DFT results

Crystal & Space group & Case & Functional & Remark & Formation energy [eV/atom] & experiment \\
\hline
orthorhombic YCo2Ni2B & C222, no. 21 & - & SevenNet-l3i5 (machine-learned potential) & - & -0.40 & - \\
monoclinic Sn2BiSb3Te8 & Pm, no. 6 & - & PBE & - & -0.06 & - \\
orthorhombic ZrGa2 & Cmmm, no. 65 & - & LDA & doubtful: it includes the strain energy of another functional's geometry & -0.62 & - \\
orthorhombic HFeSe2 & Pnma, no. 62 & - & SevenNet-0 (machine-learned potential) & - & -0.15 & - \\
Bi3SbTe3Se3 & - & sheet & SCAN & doubtful: it includes the strain energy of another functional's geometry & -0.19 & - \\
monoclinic LaTaO4 & P2/c, no. 13 & - & r2SCAN & - & -3.52 & - \\
MgLu2Ga & Fm-3m & - & PBEsol & - & -0.30 & - \\
monoclinic SnGeBi4Se8 & Cm, no. 8 & - & LDA & doubtful: it includes the strain energy of another functional's geometry & -0.37 & - \\
Ga6Te5Se & - & isolated sheet & PBE & - & -0.39 & - \\
vacancy-ordered double perovskite Cs2PtBr6 & Fm-3m, no. 225 & - & PBE & - & -1.16 & - \\
L12 LaSn3 & Pm-3m, no. 221 & - & SevenNet-l3i5 (machine-learned potential) & - & -0.58 & formation enthalpy -60.6 kcal/mol (AuCu3 type) \\
Ti2Zr3N5 & Immm & - & PET-OMat-S (machine-learned potential) & - & -1.76 & - \\
monoclinic PbCd2SeTe2 & Cm, no. 8 & - & PET-MAD-S 1.6 (machine-learned potential) & - & -0.56 & - \\
HfWN2 & P-6 & - & PBE & - & -1.02 & - \\
rhombohedral V3Bi2 & R-3m, no. 166 & - & optB86b-vdW & doubtful: it includes the strain energy of another functional's geometry & 0.14 & - \\
C11b MoGe2 & - & - & PBEsol & doubtful: it includes the strain energy of another functional's geometry & -0.23 & - \\